Calculated properties

formula  system  theory  remark  long-range migration enthalpy Em from the ground-state site, q = +1 [eV]
interstitial hydrogen in low-density amorphous InGaZnO4 (5.53 g/cm³)  model 3 (168 atoms/cell)  HSE06 (relaxed in HSE06)  a learned potential made the glass; the activation energy is too high, to judge by measurements; the highest saddle's energy is only estimated  1.42
hydrogen interstitial defect in a-Ga-Zn-O, Ga/Zn = 1/1  model 7 (162 atoms/cell)  DD-PBE0  a learned potential made the glass; the activation energy is too high, to judge by measurements  1.35